We ran r²SCAN on substitutional Be on the Mo site at the maximum of the generalized stacking fault energy (GSFE) curve for 1/2[1-11] slip on the (110) plane in cubic molybdenum (Im-3m, cubic) and found that its QTAIM charge of Be in the site adjacent to the fault plane is 0.70 e, its shortest interatomic distance from Be at the site adjacent to the fault plane (closest site) is 2.609 angstrom, its beryllium Bader net charge away from the fault (bulk-like site) is 0.71 e, its nearest-neighbor distance of Be far from the fault is 2.724 angstrom and its relaxation volume Ω_rel in the bulk-like region distant from the fault is -4.8 Å^3.
When Be substituting for Zn at the I1 intrinsic stacking fault on (0001) in hexagonal zinc oxide (P6_3mc, hexagonal) (charge 0) is calculated with r²SCAN, the QTAIM charge of Be in the site adjacent to the fault plane is 1.77 e, the shortest interatomic distance from Be at the site adjacent to the fault plane (closest site) is 1.7 angstrom, the beryllium Bader net charge away from the fault (bulk-like site) is 1.77 e, the nearest-neighbor distance of Be far from the fault is 1.694 angstrom and the relaxation volume Ω_rel in the bulk-like region distant from the fault is -12.3 Å^3.
We ran r²SCAN on an O vacancy defect (Vac_O) in α-beryllium oxide (charge 0, atom: Be with 3 O at 1.65 to 1.66 Å, 1.6 Å from the defect) (remark: leaves out electrons in basins with no nucleus) and found that its ground-state Bader charge of Be is 1.63 e and its Bader charge difference Δq of Be (defective minus pristine crystal) is -0.09 e.
We ran r²SCAN on Be_i in amorphous InGaZnO4 (charge +2, mean over cells) (remark: a learned potential made the glass) and found that its Bader charge of beryllium (Be) at the beginning of the diffusion hop is 1.76 e, its total spin moment at the initial state (IS) of the hop is 0 μB, its first-neighbor distance of Be at the starting point of the migration path is 1.63 angstrom and its deformation energy of the glass, initial site of the hop is 3.56 eV.
We ran r²SCAN on substitutional Be on the Nb site at the maximum of the generalized stacking fault energy (GSFE) curve for 1/2[1-11] slip on the (110) plane in cubic niobium (Im-3m, cubic) and found that its QTAIM charge of Be in the site adjacent to the fault plane is -0.14 e, its shortest interatomic distance from Be at the site adjacent to the fault plane (closest site) is 2.653 angstrom, its beryllium Bader net charge away from the fault (bulk-like site) is -0.13 e, its nearest-neighbor distance of Be far from the fault is 2.804 angstrom and its relaxation volume Ω_rel in the bulk-like region distant from the fault is -7.2 Å^3.
We ran PBEsol on cleavage through a sheet of Be on Co sites in the (0001) plane of Co (P63/mmc) (4.78 Be per nm² or 1 per 4 primitive cells of the plane, neutral cell, cut between atomic planes 1.98 Å apart, with Be in the crystal before cleaving) and found that its q_Bader(Be) is 1.29 e, its minimum Be-Co distance is 2.408 angstrom, its local magnetic moment on Be is 0.11 μB and its sheet-normal dilatation is -0.05 angstrom.
When Be_Ru at the (10-12) CTB in hexagonal ruthenium (P6_3/mmc, hexagonal) is calculated with r²SCAN, the net Bader charge on Be at the tighter of the fault-plane sites is 1.50 e, the distance from Be to its nearest atom, on the tighter site in the fault plane is 2.484 angstrom, the beryllium Bader net charge away from the fault (bulk-like site) is 1.41 e, the nearest-neighbor distance of Be far from the fault is 2.623 angstrom and the relaxation volume Ω_rel in the bulk-like region distant from the fault is -2.9 Å^3.
When an extra Be atom in amorphous SiO2 (charge 0, mean over cells' lowest sites) is calculated with r²SCAN (remark: a learned potential made the glass), the net atomic charge of Be from Bader analysis is 1.75 e and the net magnetic moment (spin) is 0 μB.
We ran r2SCAN (VASP) on Be substituting for Ag at an intrinsic stacking fault (ISF) on (111) in cubic silver (Fm-3m, cubic) and found that its QTAIM charge of Be in the site adjacent to the fault plane is 0.8 e, its closest beryllium–silver contact at the position nearest the plane of the fault is 2.832 angstrom, its Be off-site displacement (site nearest the fault plane) is 0.00 angstrom, its beryllium Bader net charge away from the fault (bulk-like site) is 0.8 e, its shortest Be–Ag bond length far from the fault is 2.833 angstrom and its Be off-site displacement (far from the fault plane) is 0.00 angstrom.
We ran r²SCAN on Be substituting for Al at an IDB*-type inversion domain boundary on (10-10) in hexagonal aluminum nitride (P6_3mc, hexagonal) (charge -1) and found that its QTAIM charge of Be in the site adjacent to the fault plane is 1.73 e, its shortest interatomic distance from Be at the site adjacent to the fault plane (closest site) is 1.816 angstrom, its beryllium Bader net charge away from the fault (bulk-like site) is 1.74 e and its nearest-neighbor distance of Be far from the fault is 1.824 angstrom.